[r2SCAN+rVV10] Na2ThPa2Te6 (sodium thorium protactinium telluride) (space group C2/m): Th quadrupolar coupling constant C_Q (absolute value) = 168 MHz, maximum thorium nuclear quadrupole resonance (NQR) frequency = 50.2 MHz
[DFT-r2SCAN] Pd2AuZn6 (space group P-62m): interband part of Im ε(ω) at a photon energy of 0.5 eV = 89, interband part of Im ε(ω) at a photon energy of 0.75 eV = 65, interband part of Im ε(ω) at a photon energy of 1 eV = 30, interband part of Im ε(ω) at a photon energy of 1.25 eV = 30, interband part of Im ε(ω) at a photon energy of 1.5 eV = 21, interband part of Im ε(ω) at a photon energy of 2 eV = 6.9
[r2SCAN+rVV10 shifted to the HSE06 gap] PbSeCl (space group C2/m): computed E_onset − E_g = 0.06 eV, direct absorption onset at α = 10 μm⁻¹ = 2.45 eV, direct optical absorption coefficient α at λ = 589 nm = 4.5 per μm, photovoltaic efficiency limit of a 0.5 μm film from direct optical transitions = 25.6 %
[r2SCAN+U shifted to the HSE06 gap] Ac2MgCrO6 (actinium magnesium chromium oxide) (space group P2_1/c): refractive index extrapolated to infinite wavelength = 2.16, electronic contribution to the dielectric constant = 4.67, index of refraction at 589 nm = 2.27, long-wavelength birefringence = 0.091, birefringence at a wavelength of 589 nm = 0.139, direct absorption onset at α = 1 μm⁻¹ = 2.62 eV
[r2SCAN+rVV10] MnScInTe3 (space group Cmcm): c-axis electron effective mass = 1.2 m₀, electron effective mass along the b axis = 1.8 m₀, effective mass of electrons along the crystallographic a axis = 2.5 m₀
[r2SCAN + spin-orbit coupling] V3Mn4Al intermetallic (space group Pmmm): magnetic anisotropy energy density = 0.11 MJ/m³, anisotropy energy E_ani = 0.011 meV per magnetic atom, anisotropy field = 0.63 T, magnetic hardness parameter = 0.85, theoretical maximum energy product = 39 kJ/m³, spin magnetization = 0.44 T
[r2SCAN+rVV10] NaU2O2Br6 (space group Immm): average Na Bader charge = 0.91 e, average U Bader charge = 2.49 e, average O Bader charge = -1.12 e, average Br Bader charge = -0.61 e
[DFT-r2SCAN] Sc6CuP2 (scandium copper phosphide) (space group P-62m): average Sc Bader charge = 1.25 e, average Cu Bader charge = -2.94 e, average P Bader charge = -2.28 e